With r²SCAN on HSE06 geometries, we obtain for B on Ga's site next to a vacancy of Ga in zinc-blende GaAs [F-43m] (charge 0, spin 3/2, about Cs symmetry, nucleus: As with 3 Ga at 2.45 to 2.46 Å, 4.33 Å from the atom with the most spin) (remark: the ground state is unsure; the isotropic part lacks core polarization; in a test radical the isotropic part was over 25% off the all-electron value) an isotropic hyperfine coupling to arsenic-75 of 106 MHz and a ⁷⁵As anisotropic hyperfine constant b (A∥ = a + 2b) of 57.8 MHz.
Calculations on an O atom (bonded to 2 Ga and 1 Zn; 3.48 Å from the defect) at an O vacancy with one H 3.3 Å away (charge -1; as H on metal; the missing O was bonded to 2 Ga and 1 Zn; the metals nearest to the vacant site are In at 1.5 Å, Ga at 1.8 Å, Zn at 2.1 Å, In at 3.2 Å and Ga at 3.3 Å) in amorphous indium gallium zinc oxide with an atomic ratio of In:Ga:Zn = 1:2:1 with LAK on r²SCAN geometries (remark: such values missed their lab check; a learned potential made the glass; metals trap two of the electrons, and in HSE06 such forms are almost never as stable as charge +1) yield an oxygen-17 quadrupolar coupling C_Q of 5.14 MHz.
Calculations on Si3Ge (space group P-4m2) in which Be replaces 6.25% of the Ge atoms (7.5×10²⁰ cm⁻³) (ordered alloy, periodic array of neutral dopants, at the undoped r2SCAN lattice, no spin-orbit coupling) with TASK on r²SCAN geometries (remark: not checked against measurements) yield a calculated host E_g without dopants of 0.757 eV.
Calculations on the ligand transfer F* + SOCl2 → Cl* + SOFCl, which hands Cl to a top Al atom (originally bonded to 4 F and 2 O) on amorphous AlOF (1.39 nm² cell) with r²SCAN+rVV10 (remark: not checked against measurements; one site of one small amorphous model; the starting site has a lower form) yield an adsorption energy of the unreacted molecule (negative = exothermic) of -1.00 eV, a reaction energy from the separated reactants to the separated products of 0.28 eV and a reaction energy to the adsorbed products, referenced to the separated reactants, excluding desorption of 0.41 eV.
Calculations on Zn substituting for Ru in Ru-Ti compound RuTi [Pm-3m] with optB86b-vdW on r²SCAN geometries (remark: not checked against measurements) yield a dissolution energy of Zn with elemental bulk Zn and Ru as reference states of 1.37 eV.
With HSE, we obtain for Sc substituting for Ga in ordered Ga0.875Al0.125As [F-43m] (an ordered alloy, on the 24g site with 4 As neighbours at a mean 2.46 Å, with the pure elements as reservoirs) (remark: a hybrid suits this metal reservoir poorly; not checked against measurements) a formation energy with the Fermi level at midgap of -0.61 eV, a thermodynamically stable charge state at E_F = E_VBM + E_g/2 of 0.00 e and an E_f(q = 0, E_F = E_VBM) of -0.61 eV.
With harmonic transition-state theory on r²SCAN+rVV10//rev-vdW-DF2, we obtain for the reaction HCHO* → CH2* + O* on Rh(111) precovered with 1.9 acac per nm² (1.57 nm² cell, acac: acetylacetonate) (remark: the same calculation in rev-vdW-DF2 missed its lab check on clean surfaces' barriers; the slab's lower magnetic state isn't used) a log₁₀ of the forward rate constant k_f (s⁻¹) at 200 °C of 1.2, a log₁₀ of the forward rate constant k_f (s⁻¹) at 300 °C of 3.3, a log₁₀ of the forward rate constant k_f (s⁻¹) at 400 °C of 4.8 and a log10(k_rev/s⁻¹) at 300 °C, per site at unit coverages of -0.1.
Calculations on W substituting for Hf next to an O vacancy defect in ordered Hf0.5Zr0.5O2 [Pc] (polar orthorhombic phase, Hf and Zr in alternate (001) planes, charge +1, spin 1/2, on the O site with 2 Hf and 2 Zr at a mean 2.19 Å, about C1 symmetry) with DD-PBE0 on HSE06 geometries yield a net unpaired spin on all hafnium atoms combined of 0.01 electrons, a net unpaired spin on all oxygen atoms combined of 0.19 electrons, a net unpaired spin on all tungsten atoms combined of 0.82 electrons and a net unpaired spin on all zirconium atoms combined of -0.01 electrons.
With r²SCAN with half a core hole, we obtain for an O atom (neighbours Zn at 1.96 Å (which has 4 O), Zn at 1.97 Å (4 O), Zn at 1.97 Å (4 O), Zn at 2.00 Å (4 O)) in a-GaZnO (Ga:Zn = 1:5) (defect-free, quenched sample 7, rearranged to a lower form, 1 eV broadening, energy scale calibrated to ZnO's measured peak) (remark: not checked against measurements; a learned potential made the glass) an absolute height of the 1st of 3 peaks in the oxygen K-edge absorption spectrum of 0.99 Mb, a maximum cross-section σ_max of O K-edge absorption peak 2 of 3 of 1.15 Mb and a peak absorption cross section σ_peak at the oxygen K edge (3rd peak out of 3) of 0.74 Mb.
Calculations on Be-doped antipolar orthorhombic Pbca HfO2 with 3.12% Be on the cation sites and 1.56% charge-compensating O vacancies on the O sites (clamped to the polar phase's (111) plane at 0% biaxial strain, in its own lowest orientation, one quasi-random Hf31BeO63 cell) with r²SCAN (remark: not checked against measurements) yield a total energy relative to the ferroelectric orthorhombic (Pca2_1) film of -6.9 meV per formula unit.
Calculations on the aqueous-phase attack of the OH⁻ ion that cleaves the Si–N bond of Si(OH)3-NHSiH3 (a cluster representing silicon nitride) (2 further explicit waters, etchant at 1 mol/L, associative path) with ωB97M-V/C-PCM//B3LYP-D4 (remark: this method missed its lab check) yield a reactant-complex free energy at 25 °C, referenced to the free reactants of -25.2 kJ mol⁻¹, a Gibbs free energy change at 25 °C from the separated reactants to transition state 1 (Si-O bond-forming step) of 21.5 kJ mol⁻¹, a ΔG for forming the first intermediate, an adduct, from the separate reactants at 25 °C of -6.3 kJ mol⁻¹, a G(TS2) − G(separated reactants) for H transfer at 25 °C of 28.5 kJ mol⁻¹, a relative Gibbs energy of the adduct INT2 (25 °C, separated reactants as zero) of 25.4 kJ mol⁻¹ and a product-complex free energy at 25 °C, referenced to the free reactants of -47.7 kJ mol⁻¹.
With r²SCAN, we obtain for a substitutional S atom next to the F interstitial in diamond-cubic Ge (at the measured lattice, charge +1) (remark: such values missed their lab check; one k-point can split like atoms by about 0.3 eV) a Ge 2p XPS binding energy shift from the pristine host (initial-state approximation, one atom 0.6 Å away from the defect center) of 0.54 eV, a Ge 2p ΔBE (initial state, defective minus perfect crystal, 3-atom average at 2.6 Å from the defect center) of 0.08 eV, a Ge 2p ΔBE (initial state, defective minus perfect crystal, 3-atom average at 4.0 Å from the defect center) of 0.98 eV, a Ge 2p ΔBE (initial state, defective minus perfect crystal, 3-atom average at 4.1 Å from the defect center) of 0.07 eV, a Ge 2p ΔBE (initial state, defective minus perfect crystal, 4-atom average at 4.6 Å from the defect center) of 0.30 eV and a Ge 2p ΔBE (initial state, defective minus perfect crystal, 3-atom average at 4.8 Å from the defect center) of 0.03 eV.
With r²SCAN+rVV10, we obtain for NH2 on Si(111) terminated by one OH group per surface Si atom (coverage 0.87 per nm², intact) (remark: an idealized termination) a distortion energy of the surface on adsorption of 1.57 eV, an adsorbate distortion energy of 0.02 eV, an interaction energy between the deformed adsorbate and the deformed surface of -3.49 eV, a dispersion component of the adsorption energy from the nonlocal correlation functional of -0.17 eV, a ΔZPE of adsorption of 0.22 eV and a highest harmonic ν̃ of the adsorbate of 3449 cm-1.
Calculations on the reaction cyclo[CH(SiCl3)CHCHCHCH]* → cyclo[CH(SiCl2)CHCHCHCH]* + Cl* on Si/Ti-terminated C54-TiSi2(131) (axes a < b < c) with r²SCAN+rVV10//rev-vdW-DF2 (remark: not checked against measurements) yield a reaction energy with each species adsorbed separately of -2.09 eV.
With LAK with a full core hole on r²SCAN geometries, we obtain for an O atom (neighbours Zn at 2.02 Å (which has 4 O), In at 2.04 Å (4 O), Zn at 2.13 Å (4 O), In at 2.23 Å (6 O); 2.51 Å from the defect) at an O vacancy (charge +2; the missing O was bonded to 2 In and 2 Zn; nearest metals In at 2.1 Å, Zn at 2.2 Å, In at 2.6 Å, Zn at 2.8 Å and In at 3.4 Å) in amorphous In-Ga-Zn oxide (In:Ga:Zn = 5:1:3) (1 eV broadening, energy scale calibrated to ZnO's measured peak) (remark: not checked against measurements; a learned potential made the glass) an absolute height of the 1st of 4 peaks in the oxygen K-edge absorption spectrum of 0.86 Mb, a maximum cross-section σ_max of O K-edge absorption peak 2 of 4 of 0.98 Mb, a peak absorption cross section σ_peak at the oxygen K edge (3rd peak out of 4) of 0.60 Mb and an O K-edge absorption cross section at the 4th of 4 peaks of 0.52 Mb.
Calculations on N(CH3)2 adsorbed on the Ru/Si-terminated (110) facet of RuSi with CsCl-type structure at an C precoverage of 6.2 per nm² (0.97 nm² cell) with rev-vdW-DF2 (remark: the surface itself rearranges; may include a further rebuilding of the surface) yield a minimum bond length from adsorbed-species nitrogen to surface silicon of 1.71 Å, a longest intra-adsorbate C-H bond length of 1.11 Å and a longest intra-adsorbate C-N bond length of 1.46 Å.